{"formula": "C₁₀H₇F₂N₃O", "sg": "P1̄", "case": "at 1 gigapascals", "xc": "r2SCAN+D3(BJ)", "remark": "doubtful", "average electron effective mass [m_e]": 8.91}
{"formula": "Ga₃AlN₄", "sg": "P3m1", "case": "+0.8% [0001] uniaxial strain", "xc": "GFN1-xTB (tight binding)", "mean atomic volume [Å3/atom]": 13}
{"formula": "Fe₃Pt₄Ga", "sg": "Pmmm", "xc": "HSE", "theoretical band gap [eV]": 0.0}
{"formula": "Hf₃Fe₄Al", "sg": "R3̄m", "xc": "GGA-PBEsol", "N(E) within ~0.2 eV of EF [states/eV per atom]": 0.858}
{"formula": "CsZn₄Sb₂As", "sg": "P4/mmm", "xc": "PET-OMat-S (machine-learned potential)", "VRH shear modulus G [GPa]": 11.60, "E_VRH [GPa]": 30.06, "elastic constant C11 [GPa]": 54.15, "elastic constant C12 [GPa]": 22.74, "elastic constant C13 [GPa]": 15.00, "elastic constant C33 [GPa]": 26.14}
{"formula": "Ba₃SSe₂", "sg": "Immm", "case": "[001]–[100] shear strain: +1.5%", "xc": "r²SCAN", "theoretical minimum direct band gap [eV]": 2.589}
{"formula": "NbPt₂", "sg": "Fd3̄m", "xc": "LDA", "ΔHf [eV atom⁻¹]": -0.3}
{"formula": "V₇Pt", "sg": "I4/mmm", "xc": "GGA-PBEsol", "N(E) within ~0.2 eV of EF [states/eV per atom]": 0.722}
{"formula": "ScPd₂Sb", "sg": "Fm3̄m", "xc": "GGA-PBEsol", "softest optical mode frequency at q = 0 (negative if unstable) [cm-1]": 81.82}
{"formula": "LaCe2Sn3Bi6", "sg": "C2/m", "case": "+2% uniaxial strain along [010]", "xc": "MACE-MPA-0 (machine-learned potential)", "E_strained − E_unstrained [meV/atom]": 0.541, "uniaxial stress σ (positive in tension) [GPa]": 0.259}
{"formula": "Al₆Si₅", "sg": "R3̄c", "case": "+1% [0001] uniaxial strain", "xc": "MN12-SX", "average electron effective mass [m_e]": 0.64}
{"formula": "ZnInAlTe₄", "sg": "I4̄", "xc": "r²SCAN", "lattice parameter along the a axis [Å]": 6.199, "c [Å]": 11.98, "mass density [g cm⁻³]": 5.176, "mean nearest-neighbor separation [Å]": 2.667}
{"formula": "MoP", "sg": "P6̄m2", "case": "biaxial ε∥ = -1%, (112̄0) plane", "xc": "r²SCAN", "lattice strain perpendicular to the (112̄0) planes [%]": 0.794}
{"formula": "TiVAl", "sg": "I4mm", "xc": "GGA-PBEsol", "mass density [g cm⁻³]": 4.629, "mean nearest-neighbor separation [Å]": 2.650, "lattice parameter along the a axis [Å]": 3.178, "c [Å]": 8.934, "average Ti-site bond length (12 nearest neighbors) [Å]": 2.827}
{"formula": "Pd₅Li₂Sb", "sg": "I4/mmm", "xc": "vdW-DF-cx", "N(E) within ~0.2 eV of EF [states/eV per atom]": 0.415}
{"formula": "GeBr₄", "sg": "I4̄2m", "case": "at 6 gigapascals", "xc": "r2SCAN+D3(BJ)", "theoretical band gap [eV]": 2.5}